DFT results

- PuFeHgO₆ (P3̄1c): r²SCAN+U shifted to the HSE06 gap refractive index at 589 nm (across c) 3.07, refractive index at 589 nm (along c) 2.70
- C11H12O4 (P-1): r²SCAN+rVV10 shifted to the HSE06 gap refractive index at 589 nm (at 30° from b) 1.55, refractive index at 589 nm (at 51° from c) 1.79, refractive index at 589 nm (at 37° from a) 1.85
- N₅H₁₆RhO₃Cl₆ (R32): r²SCAN+rVV10 shifted to the HSE06 gap refractive index at 589 nm (across c) 1.85, refractive index at 589 nm (along c) 1.79
- BiAg₃Te₃ (R3̄): r²SCAN shifted to the HSE06 gap + spin-orbit coupling refractive index at 589 nm (across c) 3.83, refractive index at 589 nm (along c) 4.35
- TaCoLaBaO₆ (Cm): r²SCAN+U shifted to the HSE06 gap refractive index at 589 nm (along b) 2.16, refractive index at 589 nm (at 58° from a) 2.16, refractive index at 589 nm (at 22° from c) 2.18
- BiCa₂Sr₂SbO (I4mm): r²SCAN+rVV10 shifted to the HSE06 gap refractive index at 589 nm (across c) 3.29, refractive index at 589 nm (along c) 3.19
- Cu3Ti2Ta2O12 (C2/m): r²SCAN shifted to the HSE06 gap refractive index at 589 nm (perpendicular to the ab plane) 2.36, refractive index at 589 nm (along b) 2.38, refractive index at 589 nm (along a) 2.38
- Ag₂NaCs₃As₂ (Pm): r²SCAN+rVV10 shifted to the HSE06 gap refractive index at 589 nm (at 34° from a) 2.90, refractive index at 589 nm (along b) 3.64, refractive index at 589 nm (at 47° from c) 3.58
- Sn₂MnSrBr₈ (P2/m): r²SCAN+U+rVV10 shifted to the HSE06 gap refractive index at 589 nm (at 39° from a) 2.21, refractive index at 589 nm (along b) 2.23, refractive index at 589 nm (at 40° from c) 2.25
- C₁₀H₂₄N₂O₄ (C2/m): r²SCAN+rVV10 shifted to the HSE06 gap refractive index at 589 nm (at 35° from c) 1.48, refractive index at 589 nm (along b) 1.53, refractive index at 589 nm (at 11° from a) 1.58
- C9H12O3S (P21): r²SCAN+rVV10 shifted to the HSE06 gap refractive index at 589 nm (at 42° from c) 1.65, refractive index at 589 nm (along b) 1.75, refractive index at 589 nm (at 43° from a) 1.81
- C8H4F4N2O4 (C2/c): r²SCAN+rVV10 shifted to the HSE06 gap refractive index at 589 nm (along c) 1.59, refractive index at 589 nm (along b) 1.76, refractive index at 589 nm (perpendicular to the bc plane) 1.85
- Nd₄N₂S₃ (C2/m): r²SCAN shifted to the HSE06 gap refractive index at 589 nm (at 54° from c) 2.61, refractive index at 589 nm (at 15° from a) 2.63, refractive index at 589 nm (along b) 2.64
- Pu₂LiRb₃O₉ (P3̄m1): r²SCAN shifted to the HSE06 gap refractive index at 589 nm (across c) 2.40, refractive index at 589 nm (along c) 2.43
- Mg₂BaS₃ (Immm): r²SCAN shifted to the HSE06 gap refractive index at 589 nm (along a) 2.21, refractive index at 589 nm (along b) 2.24, refractive index at 589 nm (along c) 2.22
- RbPuO₆Se (P1): r²SCAN shifted to the HSE06 gap refractive index at 589 nm (at 36° from b) 1.77, refractive index at 589 nm (at 23° from c) 1.94, refractive index at 589 nm (at 43° from a) 2.10